TaRhSi (Pnma) by r2SCAN + SOC (remark: The undoped crystal's own electrons and holes change the coefficient by 10 μV/K or more up to 10²¹ per cm³ at 300 K, up to 10²¹ at 600 K and up to 10²¹ at 900 K, and the second set's often at heavier doping and lower temperature too. Those values hang on the overlap, and on giving electrons and holes the same relaxation time. HSE06 gives these bands no gap) -> Seebeck coefficient along a at zero doping and T = 300 K 19 uV/K, Seebeck coefficient along a at zero doping and T = 600 K 18 uV/K, Seebeck coefficient along a at zero doping and T = 900 K 10 uV/K, Seebeck coefficient along b at zero doping and T = 300 K 9 uV/K, Seebeck coefficient along b at zero doping and T = 600 K 4 uV/K, Seebeck coefficient along b at zero doping and T = 900 K -1 uV/K
SrAl₁₂O₁₉ (P6₃mc) by DFT (r2SCAN) -> root-mean-square displacement of Sr along one axis at 0 K 0.039 Å, root-mean-square displacement of Al along one axis at 0 K 0.042 Å, root-mean-square displacement of O along one axis at 0 K 0.049 Å
Sb10Se3 (R-3m) by r2SCAN+rVV10 -> average phonon frequency 102 1/cm, first-moment Debye temperature 196 K, widest gap in the phonon density of states 0 1/cm, vibrational zero-point energy 19.0 meV/atom, gravimetric heat capacity at constant volume (298 K) 0.218 kJ/(kg K)
orthorhombic BaSi2 (Pnma), holes by HSE06 + SOC -> S (600 K, doping 1e+18 cm⁻³) 593 uV/K, S (600 K, doping 1e+19 cm⁻³) 396 uV/K, S (600 K, doping 1e+20 cm⁻³) 213 uV/K, S (600 K, doping 1e+21 cm⁻³) 79 uV/K
Li3NbO4 (P2/c), electrons by HSE06 + SOC -> (PF/τ)_max (300 K) 14 ×10¹⁰ W/(m K² s), (PF/τ)_max (600 K) 27 ×10¹⁰ W/(m K² s), (PF/τ)_max (900 K) 30 ×10¹⁰ W/(m K² s)
clinopyroxene MgGeO₃ (C2/c), n-type carriers by HSE06 + SOC -> S (600 K, doping 1e+18 cm⁻³) -459 uV/K, S (600 K, doping 1e+19 cm⁻³) -265 uV/K, S (600 K, doping 1e+20 cm⁻³) -101 uV/K
wurtz-stannite AgCd2GaSe4 (Pmn21) by r2SCAN+rVV10 -> average on-site force constant of Ag 49 N/m, average on-site force constant of Cd 89 N/m, average on-site force constant of Ga 156 N/m, average on-site force constant of Se 127 N/m
Ca₂Mg₂As₂O (I4/mmm) by r2SCAN + SOC -> ratio of a-axis electrical conductivity to relaxation time at 900 K without doping 0.0028 ×10¹⁸ per Ω m s, intrinsic σ/τ along c at 900 K 0.00035 ×10¹⁸ per Ω m s